First-principles data

With optB88-vdW, we obtain for CdPd5 (P4/mmm) a volume of 16 Å³ per atom.